Within a mean-field microkinetic model on optB88-vdW//rev-vdW-DF2 (worse than guessing on published processes), thermal Ir ALD on Ir(111) with CpIr(butadiene) as the precursor and N2H4 as the co-reactant (doses: 10 Pa for 2 s then 100 Pa for 10 s, with 5 s purges) (remark: this model missed its lab check; the model has no sink for the precursor's carbon, so any that stays limits growth; no growth of Ir, with solid C favoured; that may be false, as this functional puts deposition too far uphill) is found to have a net growth per cycle (GPC) of Ir at 100 °C of 0.00 atoms/nm², a net growth per cycle (GPC) of Ir at 200 °C of 0.00 atoms/nm² and a net growth per cycle (GPC) of Ir at 300 °C of 0.012 atoms/nm².